According to PBEsol, PtBaH3 (I4/mcm) has an atomic volume of 12.8 Å3/atom.